zinc-blende aluminum phosphide (F-43m, no. 216) by DFT (LDA) => volume 20.0 Å³ per atom